Computed values

Na₆Se₂O₈FCl [Fm3̄m, #225], lattice fixed to that of Na₆S₂O₈FCl by PBE+D4 (remark: doubtful) => harmonic average of the effective mass of holes over crystal directions 4.956 m₀
TlGaSTe [Pm, #6] by PBE => avg. NN distance at the Tl site (4 neighbors) 2.829 Å
B2 MnZn [Pm3̄m, #221], ε_biax = +1.6% in the (001) plane, all other strains zero by PW91 => net spin moment 0.00 Bohr magnetons per atom
InGa₂AlO₆ [R3, #146] by MACE-MPA-0+D3(BJ) (machine-learned potential) => G_H 88.50 GPa, Young's modulus E in the Hill approximation 230.3 GPa, elastic constant C11 351.1 GPa, elastic constant C12 162.6 GPa, elastic constant C13 112.2 GPa, elastic constant C33 283.6 GPa
In₄GaP₄As [Cm, #8], under biaxial strain of -2% in the (001) plane by PBEsol => average volume per atom 24.3 Å³/atom
MgCd₂SeTe₂ [P3m1, #156], -1.6% axial strain in the [11̄00] direction by PBEsol (remark: doubtful) => average high-frequency dielectric constant 7.528, isotropically averaged refractive index n(λ → ∞) 2.744
cadmium metasilicate [R32, #155] by PBE (remark: doubtful: it includes the strain energy of another functional's geometry) => E_form -1.75 eV per atom; vs experimental value: CdSiO3 (phase not stated): formation enthalpy -1189 kJ/mol (298 K)
SnSi6C7 [R3m] by GFN1-xTB (tight binding) => harmonic average of the effective mass of holes over crystal directions 1.690 m₀
Na₃Fe₃TeO₈ [C2/m, #12] by PBE+U => E_form -1.76 eV per atom
Be4TeO7 [F-43m], at 12 GPa by PBEsol => frequency of the lowest Γ-point optical mode (negative values denote imaginary frequencies) 130.3 cm^-1, average high-frequency dielectric constant 3.290, isotropically averaged refractive index n(λ → ∞) 1.814, refractive index difference n_e − n_o 0.000
CsSr2AsI2 [P-6m2] by HSE06@PBE => calculated direct band gap 1.279 eV
LiSe₂O₂Cl [Imm2, #44] by PBEsol+D3 => E_form 0.18 eV per atom
Ga₆PN₅ [P31m, #157], under biaxial strain of +0.5% in the (0001) plane by PBEsol (remark: doubtful) => average high-frequency dielectric constant 7.121
CdCl2 [R-3m], +3% biaxial strain in the (0001) plane by PBE+D3(BJ) => strain along the (0001) plane normal -3.090 %
cubic cesium tin bromide, -1% axial strain in the [110] direction by PBE+D3(BJ) => harmonic average of the effective mass of holes over crystal directions 0.048 m₀, energy difference ΔE with respect to the unstrained lattice 0.231 meV/atom, σ (uniaxial, tension positive) -0.174 GPa
SnSi₄C₃Ge₂ [I4̄m2, #119] by PBE => average volume per atom 15.7 Å³/atom
SnSiS₂Se₂ [C2, #5], under biaxial strain of +3% in the (001) plane by PBEsol => cell parameter a 8.403 Å, cell length b 9.732 Å, lattice constant c 5.697 Å, density 3.732 g cm⁻³, average nearest-neighbor distance ⟨d_NN⟩ 2.238 Å, d_min(Sn–first shell) 2.452 Å
VMoS2 [P-3m1] by PBE => average volume per atom 14.0 Å³/atom
yttrium niobate [Cmmm, #65] by PBE => harmonic average of the effective mass of holes over crystal directions 2.363 m₀
Ge₄SSe₂Te [Pm, #6], under biaxial strain of -1% in the (001) plane by r2SCAN => harmonic average of the effective mass of holes over crystal directions 0.431 m₀
aluminum tantalate [P4̄m2, #115], at a pressure of 8 GPa by PBE (remark: doubtful) => average electron effective mass 0.84 m₀
In₂GaAl₂Sb₅ [R3m, #160] by PET-MAD-S 1.6 (machine-learned potential) => average volume per atom 31.5 Å³/atom
Ni3MgO4 [Pm-3n] by PBE => bulk modulus B_0 194 GPa
WZr₂SnSe₈ [Pm, #6], at a pressure of 4 GPa by r2SCAN+rVV10 => D(E) averaged from about 0.4 eV below to about 0.4 eV above E_F 0.285 states/eV per atom